DFT results

According to ωB97X-D3(BJ), gaseous SeCl(NHtBu)⁺ (doublet, cation of: (tert-butylamido)chloroselenium) (remark: the ion is at best metastable) has a Hirshfeld atomic charge of Se of 0.49 e, a Hirshfeld atomic charge of Cl of 0.07 e, a Hirshfeld partial charge on the NHC(CH3)3 group of 0.44 e, a Hirshfeld spin density on Se of 0.47, a Hirshfeld spin density on Cl of 0.06 and a Hirshfeld spin density on the tert-butylamido group of 0.47.